Calculated properties

a-In₂O₃, O atom (of those within 4 Å) whose 1s level changes most at an O vacancy holding one H (charge -1; with two electrons trapped on metals); r²SCAN ΔSCF (remark: not checked against measurements; a learned potential made the glass; most sites may ionize in a larger cell; some sites aren't minima in HSE06; some sites include a lasting rearrangement of the glass; most sites are probably less stable than at charge +1); intersite spread in the chemical shift of the O 1s photoelectron binding energy (1σ, 9 sites): 0.43 eV